When pseudomorphic Ni on Rh(111) is calculated with GGA-PBEsol (remark: the same calculation in r2SCAN+rVV10 missed its lab check on wetting), the energy change per atom on transferring metal from its unstrained bulk to monolayer 1 (negative when it wets) is 0.15 eV, the ΔEf (ML 2) per atom vs. unstrained bulk metal is 0.14 eV, the ΔEf (ML 3) per atom vs. unstrained bulk metal is 0.20 eV, the areal energy cost of depositing the first monolayer from the bulk metal (negative if favorable) is 0.40 J/m2, the cohesive energy per atom of the first monolayer on the substrate, including film–substrate bonding, vs. free atoms (positive = bound) is 5.31 eV and the energy per film atom to move the first monolayer from on top of the substrate to just below its top layer is -0.02 eV. We ran rev-vdW-DF2 on pseudomorphic Mo on clean Ti-terminated TiN(111) (remark: the same calculation in r2SCAN+rVV10 missed its lab check on wetting; the slab's magnetism may be an artefact) and found that its energy change per atom on transferring metal from its unstrained bulk to monolayer 1 (negative when it wets) is 0.61 eV, its ΔEf (ML 2) per atom vs. unstrained bulk metal is -0.02 eV, its ΔEf (ML 3) per atom vs. unstrained bulk metal is 0.45 eV, its areal energy cost of depositing the first monolayer from the bulk metal (negative if favorable) is 1.26 J/m2 and its cohesive energy per atom of the first monolayer on the substrate, including film–substrate bonding, vs. free atoms (positive = bound) is 6.15 eV. When pseudomorphic Pd on Rh(110) is calculated with RPBE (remark: the same calculation in r2SCAN+rVV10 missed its lab check on wetting; this method wrongly makes the bulk metal magnetic), the energy change per atom on transferring metal from its unstrained bulk to monolayer 1 (negative when it wets) is -0.36 eV, the ΔEf (ML 2) per atom vs. unstrained bulk metal is -0.06 eV, the ΔEf (ML 3) per atom vs. unstrained bulk metal is 0.06 eV and the areal energy cost of depositing the first monolayer from the bulk metal (negative if favorable) is -0.55 J/m2. We ran rev-vdW-DF2 on pseudomorphic Zn on TiN(111) with a full monolayer of O on the next N sites (remark: the same calculation in r2SCAN+rVV10 missed its lab check on wetting; an idealized termination) and found that its energy change per atom on transferring metal from its unstrained bulk to monolayer 1 (negative when it wets) is 0.24 eV, its ΔEf (ML 2) per atom vs. unstrained bulk metal is 0.15 eV, its ΔEf (ML 3) per atom vs. unstrained bulk metal is 0.08 eV, its areal energy cost of depositing the first monolayer from the bulk metal (negative if favorable) is 0.49 J/m2 and its cohesive energy per atom of the first monolayer on the substrate, including film–substrate bonding, vs. free atoms (positive = bound) is 0.87 eV. We ran GGA-PBEsol on pseudomorphic iron on rhodium (110) (remark: the same calculation in r2SCAN+rVV10 missed its lab check on wetting) and found that its energy change per atom on transferring metal from its unstrained bulk to monolayer 1 (negative when it wets) is -0.17 eV, its ΔEf (ML 2) per atom vs. unstrained bulk metal is 0.39 eV, its ΔEf (ML 3) per atom vs. unstrained bulk metal is 0.03 eV, its areal energy cost of depositing the first monolayer from the bulk metal (negative if favorable) is -0.27 J/m2, its cohesive energy per atom of the first monolayer on the substrate, including film–substrate bonding, vs. free atoms (positive = bound) is 5.83 eV and its energy per film atom to move the first monolayer from on top of the substrate to just below its top layer is 0.14 eV. When pseudomorphic niobium on platinum (110) is calculated with r2SCAN+rVV10 (remark: this method missed its lab check on wetting; the program warned about an electronic state; the slab's magnetism may be an artefact), the energy change per atom on transferring metal from its unstrained bulk to monolayer 1 (negative when it wets) is -1.10 eV, the ΔEf (ML 2) per atom vs. unstrained bulk metal is 0.34 eV, the ΔEf (ML 3) per atom vs. unstrained bulk metal is 0.08 eV, the areal energy cost of depositing the first monolayer from the bulk metal (negative if favorable) is -1.62 J/m2, the cohesive energy per atom of the first monolayer on the substrate, including film–substrate bonding, vs. free atoms (positive = bound) is 7.86 eV and the energy per film atom to move the first monolayer from on top of the substrate to just below its top layer is -1.04 eV. We ran r2SCAN+rVV10 on pseudomorphic palladium on tantalum (110) (remark: this method missed its lab check on wetting; this method wrongly makes the bulk metal magnetic) and found that its energy change per atom on transferring metal from its unstrained bulk to monolayer 1 (negative when it wets) is -1.14 eV, its ΔEf (ML 2) per atom vs. unstrained bulk metal is 0.33 eV, its ΔEf (ML 3) per atom vs. unstrained bulk metal is 0.17 eV and its areal energy cost of depositing the first monolayer from the bulk metal (negative if favorable) is -2.38 J/m2. When pseudomorphic nickel on vanadium (100) is calculated with r2SCAN+rVV10 (remark: this method missed its lab check on wetting; the slab's magnetism may be an artefact), the energy change per atom on transferring metal from its unstrained bulk to monolayer 1 (negative when it wets) is -0.36 eV, the ΔEf (ML 2) per atom vs. unstrained bulk metal is 0.12 eV, the ΔEf (ML 3) per atom vs. unstrained bulk metal is 0.12 eV, the areal energy cost of depositing the first monolayer from the bulk metal (negative if favorable) is -0.65 J/m2, the cohesive energy per atom of the first monolayer on the substrate, including film–substrate bonding, vs. free atoms (positive = bound) is 5.21 eV and the energy per film atom to move the first monolayer from on top of the substrate to just below its top layer is 0.13 eV. We ran rev-vdW-DF2 on pseudomorphic vanadium on tantalum (110) (remark: the same calculation in r2SCAN+rVV10 missed its lab check on wetting) and found that its energy change per atom on transferring metal from its unstrained bulk to monolayer 1 (negative when it wets) is 0.23 eV, its ΔEf (ML 2) per atom vs. unstrained bulk metal is -0.01 eV, its ΔEf (ML 3) per atom vs. unstrained bulk metal is 0.12 eV, its areal energy cost of depositing the first monolayer from the bulk metal (negative if favorable) is 0.49 J/m2 and its energy per film atom to move the first monolayer from on top of the substrate to just below its top layer is -0.10 eV. When pseudomorphic Ti on bare TiC(100) is calculated with GGA-PBEsol (remark: the same calculation in r2SCAN+rVV10 missed its lab check on wetting), the energy change per atom on transferring metal from its unstrained bulk to monolayer 1 (negative when it wets) is 0.14 eV, the ΔEf (ML 2) per atom vs. unstrained bulk metal is -0.34 eV, the ΔEf (ML 3) per atom vs. unstrained bulk metal is 0.16 eV, the areal energy cost of depositing the first monolayer from the bulk metal (negative if favorable) is 0.24 J/m2 and the cohesive energy per atom of the first monolayer on the substrate, including film–substrate bonding, vs. free atoms (positive = bound) is 5.68 eV. We ran rev-vdW-DF2 on pseudomorphic Zn on Rh(100) (remark: the same calculation in r2SCAN+rVV10 missed its lab check on wetting) and found that its energy change per atom on transferring metal from its unstrained bulk to monolayer 1 (negative when it wets) is -1.07 eV, its ΔEf (ML 2) per atom vs. unstrained bulk metal is 0.03 eV, its ΔEf (ML 3) per atom vs. unstrained bulk metal is 0.03 eV, its areal energy cost of depositing the first monolayer from the bulk metal (negative if favorable) is -2.37 J/m2, its cohesive energy per atom of the first monolayer on the substrate, including film–substrate bonding, vs. free atoms (positive = bound) is 2.18 eV and its energy per film atom to move the first monolayer from on top of the substrate to just below its top layer is 0.63 eV. When pseudomorphic aluminum on iridium (110) is calculated with rev-vdW-DF2 (remark: the same calculation in r2SCAN+rVV10 missed its lab check on wetting), the energy change per atom on transferring metal from its unstrained bulk to monolayer 1 (negative when it wets) is -2.17 eV, the ΔEf (ML 2) per atom vs. unstrained bulk metal is -0.21 eV, the ΔEf (ML 3) per atom vs. unstrained bulk metal is -0.22 eV, the areal energy cost of depositing the first monolayer from the bulk metal (negative if favorable) is -3.30 J/m2, the cohesive energy per atom of the first monolayer on the substrate, including film–substrate bonding, vs. free atoms (positive = bound) is 5.52 eV and the energy per film atom to move the first monolayer from on top of the substrate to just below its top layer is 0.58 eV.